GaAs (F-43m) with Sn on 6.25% of the Ga sites (1.4×10²¹ cm⁻³), periodic array of neutral dopants, at the undoped r2SCAN lattice, no spin-orbit coupling
functional: r2SCAN meta-GGA
remark: not checked against measurements; the Fermi level is uncertain; the sampled k-points may miss some valleys
Fermi level position with respect to the conduction band edge (E_F − E_c): 0.828 eV

Si:Bi (Fd-3m, 3.12 at.% substitutional, N_Bi = 1.5×10²¹ cm⁻³), periodic array of neutral dopants, at the undoped r2SCAN lattice, no spin-orbit coupling
functional: HSE06 on r2SCAN geometries
remark: not checked against measurements
Fermi level position with respect to the conduction band edge (E_F − E_c): 0.402 eV

F-43m SiGe with [Sb_Ge] = 1.5×10²¹ cm⁻³ (6.25% of Ge sites), ordered alloy, periodic array of neutral dopants, at the undoped r2SCAN lattice, no spin-orbit coupling
functional: HSE06 on r2SCAN geometries
remark: not checked against measurements; the sampled k-points may miss some valleys
Fermi level position above the CBM (pristine host, same electron density, compensating jellium): 0.376 eV

InAs (F-43m) with S on 3.12% of the As sites (5.6×10²⁰ cm⁻³), periodic array of neutral dopants, at the undoped r2SCAN+rVV10 lattice, no spin-orbit coupling
functional: HSE06 on r2SCAN geometries
remark: not checked against measurements; the sampled k-points may miss some valleys
Fermi level position with respect to the conduction band edge (E_F − E_c): 1.402 eV